Calculated properties

According to DFT (r2SCAN), the (001) surface of W2P3 (C2/m) (7.6 Å film) has a work function of 4.74 eV.
According to r²SCAN+D3(BJ), a 2D sheet of SnTa2HfSe8 (P2/m) (1-layer) has a work function of 5.29 eV.
According to r²SCAN+rVV10, the (001) surface of Ta3Ga2N (P4132) (5.2 Å film) has a work function of 3.88 eV.
According to SCAN+rVV10, the (001) surface of Ca2LaIr (Pnma) (9.8 Å film) has a work function of 2.79 eV.
According to DFT (r2SCAN), RhRu4(10-10) (P-3m1) (9.3 Å thick layer) has a work function of 4.80 eV.
According to SOGGA, Al2Zn3Cu4(10-10) (P-3m1) (14.3 Å thick layer) (remark: doubtful: the cells may differ in a second way, such as a distortion that only some of them made, so their differences needn't come from the stated change) has a work function of 4.34 eV.
According to DFT (PBEsol), SnTe2(0001) (P-3m1) (22.8 Å thick layer) has a work function of 4.98 eV.
According to optB88-vdW, TcCs2Br6(110) (Fm-3m) (7.4 Å thick layer) has a work function of 5.53 eV.
At the DFT (r2SCAN) level, the (10-10) surface of CoV (P63/mmc) (4.1 Å film) (remark: doubtful) shows a work function of 4.54 eV.
According to BEEF-vdW, AgAuZr2(110) (P4mm) (4.9 Å thick layer) has a work function of 4.24 eV.
At the DFT (r2SCAN) level, a slab model of the (100) surface of HfGe2BiO8 (roughly 10 Å in thickness, outermost O sites occupied by Se) shows a work function of 6.05 eV.
At the HSE03 level, AlPd2Sr(100) (Pmmn) (8.6 Å thick layer) shows a work function of 3.41 eV.